First-principles data

With phonons alone in PBEsol, at 300 K, we obtain for cubic Rh2Sb (Fm-3m) an electron λ_mfp(300 K) of 22.1 nm.